Simulation summary

According to r2SCAN, MnPt$_{6}$Ge (P4/mmm, #123) has a d$_{NN}$(Mn–Pt) of 2.77 Å, a d$_{NN}$(Pt–Ge) of 2.77 Å and a Pt–Pt nearest-neighbor distance of 2.77 Å.

According to r2SCAN+rVV10, Rb3U2NpS6 (C2/m) has a d$_{NN}$(U–S) of 2.83 Å, a d$_{NN}$(Np–S) of 2.84 Å and a d$_{NN}$(Rb–S) of 3.32 Å.

According to r2SCAN, PtGaO$_{2}$ (R$\bar{3}$m, #166) has a d$_{NN}$(Ga–O) of 1.96 Å and a d$_{NN}$(Pt–O) of 2.03 Å.

According to r2SCAN, Ho$_{6}$Zn$_{23}$ (Fm$\bar{3}$m, #225) has a Zn–Zn nearest-neighbor distance of 2.55 Å and a d$_{NN}$(Ho–Zn) of 3.04 Å.

According to r2SCAN, Cu$_{6}$WSiS$_{8}$ (P6$_{3}$mc, #186) has a d$_{NN}$(Si–S) of 2.14 Å, a d$_{NN}$(W–S) of 2.25 Å and a d$_{NN}$(Cu–S) of 2.29 Å.

According to r2SCAN, PtTi6N4 (Cmcm) has a d$_{NN}$(Ti–N) of 2.01 Å and a d$_{NN}$(Pt–Ti) of 2.53 Å.

According to r2SCAN, Nb$_{4}$Mo$_{3}$Fe (Pmmm, #47) has a d$_{NN}$(Nb–Fe) of 2.72 Å and a d$_{NN}$(Nb–Mo) of 2.72 Å.

At the r2SCAN level, Ce3Nd4SmN8 (R-3m) shows a d$_{NN}$(Ce–N) of 2.51 Å, a d$_{NN}$(Sm–N) of 2.53 Å and a d$_{NN}$(Nd–N) of 2.57 Å.

At the r2SCAN+rVV10 level, C$_{12}$H$_{10}$CuN$_{2}$O$_{8}$ (P$\bar{1}$, #2) shows a d$_{NN}$(H–O) of 0.98 Å, a d$_{NN}$(H–C) of 1.08 Å, a d$_{NN}$(C–O) of 1.24 Å, a d$_{NN}$(N–C) of 1.33 Å and a d$_{NN}$(Cu–O) of 1.90 Å.

At the r2SCAN level, Sc3Zn2In (P4/mmm) shows a d$_{NN}$(Sc–Zn) of 2.85 Å and a d$_{NN}$(Sc–In) of 3.10 Å.

According to r2SCAN, Ca5Au10Cd2 (Cmce) has a d$_{NN}$(Au–Cd) of 2.85 Å, an Au–Au nearest-neighbor distance of 2.86 Å and a d$_{NN}$(Ca–Au) of 2.95 Å.

At the r2SCAN level, CoIn$_{2}$ (P$\bar{1}$, #2) shows a Co–Co nearest-neighbor distance of 2.38 Å and a d$_{NN}$(Co–In) of 2.67 Å.

According to r2SCAN, LaPd$_{3}$PtB (P6/mmm, #191) has a d$_{NN}$(Pd–B) of 2.18 Å, a d$_{NN}$(Pd–Pt) of 2.80 Å, a d$_{NN}$(La–Pd) of 3.12 Å and a d$_{NN}$(La–Pt) of 3.16 Å.

According to r2SCAN+U, CaFeTi(PO$_{4}$)$_{3}$ (R3c, #161) has a d$_{NN}$(P–O) of 1.51 Å, a d$_{NN}$(Ti–O) of 1.89 Å, a d$_{NN}$(Fe–O) of 1.93 Å and a d$_{NN}$(Ca–O) of 2.36 Å.

According to r2SCAN+rVV10, Ba4PdPtI2 (P2/m) has a d$_{NN}$(Ba–Pt) of 3.13 Å, a d$_{NN}$(Ba–Pd) of 3.16 Å and a d$_{NN}$(Ba–I) of 3.65 Å.

According to r2SCAN, Ra$_{2}$CaReO$_{6}$ (Fm$\bar{3}$m, #225) has a d$_{NN}$(Re–O) of 1.92 Å, a d$_{NN}$(Ca–O) of 2.31 Å and a d$_{NN}$(Ra–O) of 3.00 Å.

At the r2SCAN level, La2Y2Pt3 (I213) shows a d$_{NN}$(La–Pt) of 2.85 Å and a d$_{NN}$(Y–Pt) of 2.92 Å.

At the r2SCAN level, CeIrSiH (P4/nmm, #129) shows a d$_{NN}$(Ir–Si) of 2.40 Å and a d$_{NN}$(Ce–H) of 2.41 Å.

According to r2SCAN, SmTl3 (Pm-3m) has a d$_{NN}$(Sm–Tl) of 3.37 Å.

According to r2SCAN+rVV10, CsAg2InCl6 (R3) has a d$_{NN}$(In–Cl) of 2.54 Å, a d$_{NN}$(Ag–Cl) of 2.69 Å and a d$_{NN}$(Cs–Cl) of 3.29 Å.

At the r2SCAN level, Y$_{12}$ZrIn$_{3}$ (P4/mmm, #123) shows a d$_{NN}$(Y–In) of 3.43 Å, an Y–Y nearest-neighbor distance of 3.44 Å and a d$_{NN}$(Y–Zr) of 3.45 Å.

At the r2SCAN level, YMnC$_{2}$ (Amm2, #38) shows a C–C nearest-neighbor distance of 1.41 Å, a d$_{NN}$(Mn–C) of 1.98 Å and a d$_{NN}$(Y–C) of 2.61 Å.

At the r2SCAN level, La$_{2}$Pd$_{3}$PtSi$_{4}$ (P$\bar{4}$m2, #115) shows a d$_{NN}$(Pd–Si) of 2.46 Å, a d$_{NN}$(Pt–Si) of 2.49 Å and a d$_{NN}$(La–Si) of 3.25 Å.

At the r2SCAN level, HfTiAg$_{2}$ (P4mm, #99) shows a d$_{NN}$(Ti–Ag) of 2.80 Å, an Ag–Ag nearest-neighbor distance of 2.84 Å and a d$_{NN}$(Hf–Ag) of 2.90 Å.